DFT results

According to r2SCAN+rVV10, Ag4SnSe4 (No. 63) (remark: without spin-orbit coupling) has a computed band gap of 0.00 eV.
According to r²SCAN, TaAlB (Cmcm) has a modulus of elasticity in shear of 140 GPa and a Young's modulus (Y) of 344 GPa.
According to HSE06, GaAlSb2 (No. 115) (window: 150 450) has a Raman scattering efficiency of the strongest peak in the 150–450 cm⁻¹ range (HSE06) of 2702.3 10⁻⁹ per cm and steradian, a total Raman dS/dΩ (HSE06, non-LO modes, 150–450 cm⁻¹) of 6277.7 10⁻⁹ per cm and steradian, an integrated intensity of the strongest Raman peak between 150 and 450 cm⁻¹ relative to the whole spectrum (HSE06) of 39 % and a highest Γ-point phonon frequency without LO–TO splitting (HSE06) of 333 1/cm.
According to r2SCAN+rVV10, Sn4SbTe3 (No. 166) has a formation enthalpy of -0.20 eV per atom.
At the a calculation of effective masses (r2SCAN on HSE06's structure, without spin-orbit coupling) level, Ga2AlN3 (No. 44) shows a VB1–VB2 splitting at the VBM of 0.04 eV.
At the r²SCAN level, the (100) β-gallium sesquioxide surface (No. 12) shows an E_vac − E_VBM of 7.31 eV.
According to HSE06, K2Nb3Cl9 (No. 12) has a computed lowest direct bandgap of 1.64 eV, a crystallographic density Dx of 2.95 g/cc and a signed distance to the hull of all other phases (positive above) of -40 meV per atom.
According to r2SCAN+rVV10, Cu2InAlS4 (No. 82) has a volume of 19.5 Å^3/atom.
According to r²SCAN, Ti6ON2 (No. 58) has a modulus of elasticity in shear of 116 GPa and a Young's modulus (Y) of 293 GPa.
At the r²SCAN level, CePd2Zn3 (No. 191) shows a formation enthalpy of -0.61 eV per atom.
At the r²SCAN level, Ca3Ge2O7 (No. 36) shows a lattice contribution to the thermal conductivity along a at room temperature (Boltzmann transport, r2SCAN functional) of 4.46 W/m-K, a BTE-calculated b-direction phonon thermal conductivity κph at room temperature in r2SCAN of 4.97 W/m-K, a lattice thermal conductivity along the c axis at room temperature (BTE, r2SCAN) of 5.29 W/m-K, a Λ50 at room temperature (phonon BTE, r2SCAN) of 33.3 nm, a mean κ_lat at room temperature with no phonon–isotope scattering (r2SCAN phonon BTE) of 4.93 W/m-K and a four-phonon scattering rate of heat-carrying phonons normalized to their total rate at room temperature (Boltzmann equation, r2SCAN functional) of 8.6 %.
At the r²SCAN level, the (121) surface of Mn4RuAl5 (P4/m) shows a specific surface energy of 1.53 J/m^2.
According to r²SCAN, CaSnO3 (Pnma) (remark: without LO-TO splitting) has a highest phonon wavenumber at q = 0 (without LO–TO splitting) of 725 1/cm.
According to HSE06, pekovite (SrSi2B2O8) has a lattice contribution to the thermal conductivity at room temperature, maximum over all directions (Boltzmann transport, HSE06) of 6.01 W/m-K.
At the Boltzmann equation in r2SCAN+U level, ZnCo3Fe8O16 (P-4m2) shows a mode-averaged phonon linewidth normalized by frequency at room temperature in r2SCAN with a Hubbard U correction of 1.8 %.
According to r²SCAN, ZnAlAsS (Pmn21) has an ε_elec from r2SCAN of 6.79.